Calculated properties

formula; space group; functional; result
B4 La1 Mo1; Pbam; DFT (r2SCAN); "La 5d PDOS per atom integrated over occupied states 2.0; occupied La 5d band center relative to the valence band maximum -3.41 eV; La 4f PDOS per atom integrated over occupied states 0.2; occupied La 4f band center relative to the valence band maximum -2.09 eV; Mo 4d PDOS per atom integrated over occupied states 4.9; occupied Mo 4d band center relative to the valence band maximum -2.71 eV"
Ag1 Au6 Ba2 Bi1; C2/m; DFT (r2SCAN); "Bi 6s PDOS per atom integrated over occupied states 1.9; occupied Bi 6s band centre relative to EF -11.01 eV; Bi 6p PDOS per atom integrated over occupied states 3.9; occupied Bi 6p band centre relative to EF -2.86 eV"
Cu2 Fe1 Ge1 Se4; I-42m; DFT (r2SCAN); "Cu 3d PDOS per atom integrated over occupied states 9.8; occupied Cu 3d band center relative to the valence band maximum -2.04 eV; Fe 3d PDOS per atom integrated over occupied states 6.4; occupied Fe 3d band center relative to the valence band maximum -3.08 eV; Ge 4s PDOS per atom integrated over occupied states 1.4; occupied Ge 4s band center relative to the valence band maximum -9.79 eV"
Pb3 Pd2 Rh1 Y2 Yb1; Amm2; DFT (r2SCAN); "Pb 6p PDOS per atom integrated over occupied states 2.8; occupied Pb 6p band centre relative to EF -2.66 eV"
Cu1 Ga2 Sc1; Cmcm; DFT (r2SCAN); "Sc 3d PDOS per atom integrated over occupied states 1.8; occupied Sc 3d band centre relative to EF -1.95 eV; Cu 3d PDOS per atom integrated over occupied states 9.7; occupied Cu 3d band centre relative to EF -3.74 eV; Ga 4s PDOS per atom integrated over occupied states 1.1; occupied Ga 4s band centre relative to EF -7.02 eV"
Gd1 I1 O1; P4/nmm; r²SCAN+rVV10; "Gd 5d PDOS per atom integrated over occupied states 1.4; occupied Gd 5d band center relative to the valence band maximum -2.98 eV; Gd 4f PDOS per atom integrated over occupied states 7.1; occupied Gd 4f band center relative to the valence band maximum -3.38 eV; O 2p PDOS per atom integrated over occupied states 4.8; occupied O 2p band center relative to the valence band maximum -2.76 eV"
Al4 Y1 Zr1; F-43m; DFT (r2SCAN); "Y 4d PDOS per atom integrated over occupied states 2.3; occupied Y 4d band centre relative to EF -2.04 eV; Zr 4d PDOS per atom integrated over occupied states 3.1; occupied Zr 4d band centre relative to EF -1.57 eV; Al 3p PDOS per atom integrated over occupied states 2.3; occupied Al 3p band centre relative to EF -3.40 eV"
Sn1 Sr4 Te5; I4/mmm; r²SCAN+rVV10; "Sn 5s PDOS per atom integrated over occupied states 1.9; occupied Sn 5s band center relative to the valence band maximum -5.96 eV; Sn 5p PDOS per atom integrated over occupied states 1.8; Te 5s PDOS per atom integrated over occupied states 1.8; occupied Te 5s band center relative to the valence band maximum -10.48 eV; Te 5p PDOS per atom integrated over occupied states 5.2"
K2NiZr2F12·6H2O; P2_1/c; r²SCAN+U; "O 2p PDOS per atom integrated over occupied states 5.1; occupied O 2p band center relative to the valence band maximum -3.84 eV; H 1s PDOS per atom integrated over occupied states 0.3; occupied H 1s band center relative to the valence band maximum -6.85 eV; F 2p PDOS per atom integrated over occupied states 5.6; occupied F 2p band center relative to the valence band maximum -2.93 eV"
K3Tl3CaI8; R-3m; r²SCAN+rVV10; "K 3p PDOS per atom integrated over occupied states 6.0; occupied K 3p band center relative to the valence band maximum -12.93 eV; Tl 6s PDOS per atom integrated over occupied states 2.0; occupied Tl 6s band center relative to the valence band maximum -3.79 eV; Tl 6p PDOS per atom integrated over occupied states 0.9; I 5p PDOS per atom integrated over occupied states 5.5"
Pd2 Sn1 Y1; Fm-3m; DFT (r2SCAN); "Sn 5p PDOS per atom integrated over occupied states 2.9; occupied Sn 5p band centre relative to EF -3.06 eV"
Al4 Sn1 Te7; Pmn2_1; r²SCAN+rVV10; "Al 3p PDOS per atom integrated over occupied states 1.8; Sn 5s PDOS per atom integrated over occupied states 1.9; occupied Sn 5s band center relative to the valence band maximum -5.94 eV; Sn 5p PDOS per atom integrated over occupied states 1.9; Te 5s PDOS per atom integrated over occupied states 1.7; occupied Te 5s band center relative to the valence band maximum -10.89 eV"
Ba2YNbO6 (BYNO); Fm-3m; DFT (r2SCAN); "O 2p PDOS per atom integrated over occupied states 5.1; occupied O 2p band center relative to the valence band maximum -1.66 eV"
Ba2 Ni1 S5 U1; Cmc2_1; r²SCAN+rVV10; "Ba 5p PDOS per atom integrated over occupied states 6.0; occupied Ba 5p band centre relative to EF -12.96 eV; Ni 3d PDOS per atom integrated over occupied states 8.5; occupied Ni 3d band centre relative to EF -2.86 eV; U 6d PDOS per atom integrated over occupied states 2.5; U 5f PDOS per atom integrated over occupied states 2.9"
(CH6N3)(BF4); R3m; r²SCAN+rVV10; "N 2p PDOS per atom integrated over occupied states 4.2; occupied N 2p band center relative to the valence band maximum -4.69 eV; F 2p PDOS per atom integrated over occupied states 5.6; occupied F 2p band center relative to the valence band maximum -4.13 eV"
Fe1 Ir1 Ni1 O6; P-31c; r²SCAN+U; "Ni 3d PDOS per atom integrated over occupied states 8.1; occupied Ni 3d band centre relative to EF -3.18 eV; Fe 3d PDOS per atom integrated over occupied states 5.6; occupied Fe 3d band centre relative to EF -5.94 eV; Ir 5d PDOS per atom integrated over occupied states 6.0; occupied Ir 5d band centre relative to EF -5.49 eV"
Ca1 Sc3 Se4; Cmmm; DFT (r2SCAN); "Sc 3d PDOS per atom integrated over occupied states 1.9; occupied Sc 3d band centre relative to EF -3.18 eV; Se 4p PDOS per atom integrated over occupied states 4.9; occupied Se 4p band centre relative to EF -5.05 eV"
PtTe; P42/mmc; r²SCAN+rVV10; "Pt 5d PDOS per atom integrated over occupied states 9.0; occupied Pt 5d band centre relative to EF -2.75 eV; Te 5s PDOS per atom integrated over occupied states 1.8; occupied Te 5s band centre relative to EF -12.07 eV; Te 5p PDOS per atom integrated over occupied states 4.1; occupied Te 5p band centre relative to EF -3.77 eV"
Ge1 Ti2; I4/mcm; DFT (r2SCAN); "Ti 3d PDOS per atom integrated over occupied states 2.9; occupied Ti 3d band centre relative to EF -1.24 eV; Ge 4s PDOS per atom integrated over occupied states 1.3; occupied Ge 4s band centre relative to EF -9.20 eV; Ge 4p PDOS per atom integrated over occupied states 3.2; occupied Ge 4p band centre relative to EF -3.36 eV"
C7H8Br3N; P2_1/c; r²SCAN+rVV10; "Br 4p PDOS per atom integrated over occupied states 5.3; occupied Br 4p band center relative to the valence band maximum -1.23 eV"
O2 Sb2 Se1; I4/mmm; DFT (r2SCAN); "Sb 5s PDOS per atom integrated over occupied states 1.8; occupied Sb 5s band center relative to the valence band maximum -7.93 eV; Sb 5p PDOS per atom integrated over occupied states 1.6; occupied Sb 5p band center relative to the valence band maximum -4.98 eV; O 2p PDOS per atom integrated over occupied states 4.9; occupied O 2p band center relative to the valence band maximum -5.22 eV"
Np6 O18 Tl1; P1; r²SCAN+U; "Tl 6s PDOS per atom integrated over occupied states 1.9; occupied Tl 6s band center relative to the valence band maximum -3.16 eV; Tl 6p PDOS per atom integrated over occupied states 0.3; occupied Tl 6p band center relative to the valence band maximum -2.74 eV; Np 6d PDOS per atom integrated over occupied states 1.5; occupied Np 6d band center relative to the valence band maximum -3.75 eV"
As1 H1 Pa1 Ru1; P4/nmm; DFT (r2SCAN); "Pa 6d PDOS per atom integrated over occupied states 3.0; occupied Pa 6d band centre relative to EF -3.82 eV; Pa 5f PDOS per atom integrated over occupied states 1.7; occupied Pa 5f band centre relative to EF -1.53 eV; Ru 4d PDOS per atom integrated over occupied states 7.2; occupied Ru 4d band centre relative to EF -2.80 eV"
YScSn2; Pmc21; DFT (r2SCAN); "Sn 5p PDOS per atom integrated over occupied states 3.0; occupied Sn 5p band centre relative to EF -2.65 eV"
Ga2 Nb1 Rh1; P4/mmm; DFT (r2SCAN); "Ga 4p PDOS per atom integrated over occupied states 2.1; occupied Ga 4p band centre relative to EF -4.10 eV"
Rb2LiVSe4; Fddd; r²SCAN+rVV10; "Rb 4p PDOS per atom integrated over occupied states 6.0; occupied Rb 4p band center relative to the valence band maximum -10.40 eV; V 3d PDOS per atom integrated over occupied states 3.8; occupied V 3d band center relative to the valence band maximum -2.11 eV; Se 4p PDOS per atom integrated over occupied states 4.8; occupied Se 4p band center relative to the valence band maximum -1.71 eV"
Ag3 Ga2 Zn3; C2/m; DFT (r2SCAN); "Ga 4p PDOS per atom integrated over occupied states 2.4; occupied Ga 4p band centre relative to EF -4.01 eV"
Bi3 Rh9 Si2 Y3; P-62m; DFT (r2SCAN); "Bi 6s PDOS per atom integrated over occupied states 1.6; occupied Bi 6s band centre relative to EF -11.99 eV; Bi 6p PDOS per atom integrated over occupied states 3.2; occupied Bi 6p band centre relative to EF -4.33 eV"
Ba2 Ge1 In3 Zn4; P-4m2; DFT (r2SCAN); "Ba 5p PDOS per atom integrated over occupied states 6.0; occupied Ba 5p band centre relative to EF -13.55 eV; Zn 3d PDOS per atom integrated over occupied states 10; occupied Zn 3d band centre relative to EF -7.33 eV; In 5s PDOS per atom integrated over occupied states 1.6; occupied In 5s band centre relative to EF -5.38 eV"
AuCu3-type ThSn3; Pm-3m; DFT (r2SCAN); "Sn 5p PDOS per atom integrated over occupied states 2.4; occupied Sn 5p band centre relative to EF -3.01 eV"
La2 Pt3 Ru1 Si4; P-4m2; DFT (r2SCAN); "Pt 5d PDOS per atom integrated over occupied states 8.9; occupied Pt 5d band centre relative to EF -4.50 eV; Si 3p PDOS per atom integrated over occupied states 2.8; occupied Si 3p band centre relative to EF -3.95 eV"
In2 Sn1; C2/m; DFT (r2SCAN); "In 5s PDOS per atom integrated over occupied states 1.3; occupied In 5s band centre relative to EF -4.81 eV; In 5p PDOS per atom integrated over occupied states 1.7; occupied In 5p band centre relative to EF -3.44 eV; Sn 5s PDOS per atom integrated over occupied states 1.5; occupied Sn 5s band centre relative to EF -6.77 eV"